compound  case  method  remark  E_act vs. separately adsorbed reactants [eV]
the reaction Al(CH3)3* + MoO2I2* → Al(CH3)3I* + MoO2I* on Mo(110)  -  RPBE//rev-vdW-DF2  close to its periodic image, so may depend on the cell's size; only an estimate, as no saddle converged  1.37
RhSi(011) surface process NH₃* + O* → NH₂* + OH* (terminating layer Si, MnP-type crystal, axis order b < a < c)  -  optB88-vdW//rev-vdW-DF2  the same calculation in rev-vdW-DF2 missed its lab check; a lower minimum lies just before the saddle; the top lies below the separated reactants or products  -0.61
elementary step Al(CH₃)₂Cl* + RhCl(CO)₂* → Al(CH₃)₂Cl₂* + Rh(CO)₂* on Al/Rh-terminated RhAl(110)  -  optB88-vdW//rev-vdW-DF2  the same calculation in rev-vdW-DF2 missed its lab check; close to its periodic image, so may depend on the cell's size; only an estimate, as no saddle converged; further bonds break past the saddle  0.60
formation of Ni(TMEDA)Cl* and Al(CH₃)₂Cl₂* from Ni(TMEDA)Cl₂* and Al(CH₃)₂Cl* over Al/Ni-terminated NiAl(110)  tmeda: tetramethylethylenediamine  optB88-vdW//rev-vdW-DF2  the same calculation in rev-vdW-DF2 missed its lab check; the path may rise further; only an estimate, as no saddle converged; further bonds break past the saddle  0.57
surface reaction NH₃* + Cl* → NH₂* + HCl* on the Si-terminated (111) surface of C54 TiSi₂  -  optB88-vdW//rev-vdW-DF2  the same calculation in rev-vdW-DF2 missed its lab check  0.97
reaction BCl* + H* → HCl* + B* on Rh(111)  -  rev-vdW-DF2  this method missed its lab check  2.04
surface reaction RuF₅(ads) + B(ads) → RuF₄(ads) + BF(ads) on Ru(0001)  -  r2SCAN+rVV10//rev-vdW-DF2  the same calculation in rev-vdW-DF2 missed its lab check; further bonds break past the saddle  0.79
surface step MoH₂* + H* ⟶ MoH* + H₂* on tetragonal MoSi₂(112) terminated by Si  -  optB88-vdW//rev-vdW-DF2  the same calculation in rev-vdW-DF2 missed its lab check; probably too high; only an estimate, as no saddle converged  0.91